Calculated properties

| compound | system | method | remark | result |
|---|---|---|---|---|
| O(2×2)/Ru(0001) surface with hcp-site O at 1/4 ML coverage | W atom (in Cl3OW; bonded to O and 3 Cl, and to O and Ru of the surface) of reacted WOCl4 (split into Cl3OW (on O and Ru) and Cl (on Ru)), at a coverage of 0.99/nm² | r2SCAN+rVV10 | other products may be lower | W–O bond length 1.69 angstrom; minimum bond distance r_min(W–Cl) 2.30 angstrom; maximum W–Cl bond length 2.46 angstrom; bond length between adsorbate W and surface O 2.27 angstrom; bond length between adsorbate W and surface Ru 2.49 angstrom; vertical distance above the highest heavy atom of the adsorbate-free surface 1.3 angstrom |
| an O vacancy in a stack of monoclinic HfO2(010) between TiN(001) electrodes | 4.4 Å from the electrode's outer plane at interface 1, in the monoclinic HfO2, at a site bonded to 4 Hf, 9.4×10¹³ per cm² | LAK | one site in one model | defect-to-electrode electron transfer (Bader charge analysis) 0.01 |
| reaction MoO2Cl2(g) + 1/2 chd(g) → Mo(s) + 1/3 C6H6(g) + CO2(g) + 2 HCl(g) | chd: 1,3-cyclohexadiene | CCSD(T) with measured sublimation enthalpies | - | ΔrH(298 K) 0.04 eV |
| amorphous Al2O3 with 7.2 OH per nm² | reaction Mo(C6H6)2 → Mo(C6H6)* + C6H6 at a full inhibitor layer of bis(dimethylamino)dimethylsilane (bound by SiMe2(NMe2)2 + H* → SiC4H12N* + C2H7N; 1.8 per nm²), 1.11 nm² cell, gas at 10 Pa | transition-state theory on HSE06-D3(BJ)//r2SCAN+rVV10 | not checked against measurements; a structure isn't fully relaxed; from a constrained structure, not a true saddle; one patch of a glass that a learned potential made; the slab has a lower form; with estimated vibrations | lg(r_net / s⁻¹) per site, competing pathways excluded, T = 150 °C -20.8; lg(r_net / s⁻¹) per site, competing pathways excluded, T = 250 °C -16.2; lg(r_net / s⁻¹) per site, competing pathways excluded, T = 350 °C -13.1 |